Computed values

Compound; Space group; System; Functional; Remark; E_form [eV]
trigonal calcium copper zinc antimonide Ca3Cu2Zn2Sb4; #164; neutral zinc on the copper site, 44-atom supercell, referenced to the pure elements; PET-MAD-S 1.6 (machine-learned potential); -; 0.08
trigonal BaSrAg2Zn2 intermetallic; #164; neutral zinc vacancy, 24-atom supercell, referenced to the pure elements; DFT (PBEsol); -; 0.50
tetragonal MgWRh6 intermetallic; #123; neutral rhodium vacancy (site 1 of 2), 32-atom supercell, referenced to the pure elements; DFT (r2SCAN); -; 2.42
rhombohedral Zn5Cd2S6Se; #160; neutral cadmium on the zinc site (site 1 of 5), 42-atom supercell, referenced to the pure elements; TM; doubtful: it includes the strain energy of another functional's geometry; 0.29